First-principles data

Compound; Space group; Functional; Result
Gd2W3O12; Pbcn; r2SCAN; "stiffness coefficient c44 23.9 GPa; stiffness coefficient c55 9.5 GPa; stiffness coefficient c66 12.0 GPa"
La6PSe5; C2/m; r2SCAN+rVV10; "spectral reflectance R(λ) at 450 nm 16 %; spectral reflectance R(λ) at 550 nm 13 %; spectral reflectance R(λ) at 633 nm 17 %; spectral reflectance R(λ) at 650 nm 23 %"